Simulation summary

## θ-aluminum oxide (space group C2/m), F_O–Hf_Al complex, charge -1, spin 1/2, on the O site with 3 Al at a mean 1.83 Å and the Al site with 6 O at a mean 1.93 Å, about C1 symmetry, nucleus: Al with 3 O at 1.80 to 1.89 Å, 2.8 Å from the atom with the most spin
r2SCAN on HSE06 geometries results
remark: the isotropic part lacks core polarization
a_iso(²⁷Al): -1.61 MHz
²⁷Al anisotropic hyperfine constant b (A∥ = a + 2b): 12.6 MHz

## aluminum nitride (AlN), Zr_Al–V_N complex, charge 0, spin 1, about Cs symmetry, nucleus: Al with 3 N at 1.89 to 1.92 Å, 2.84 Å from the atom with the most spin
DD-PBE0 on HSE06 geometries results
remark: the isotropic part lacks core polarization
a_iso(²⁷Al): 64.4 MHz
²⁷Al anisotropic hyperfine constant b (A∥ = a + 2b): 7.05 MHz